DFT results

1. scandium pyrosilicate [P4_32_12, tetragonal]: DFT-r2SCAN density ρ 3.64 g/cm^3, ΔE vs. competing phases 26 meV atom⁻¹, energy of cohesion 6.80 eV/atom; vs lab value: Sc2Si2O7 (C2/m): density 3.39 g/cm³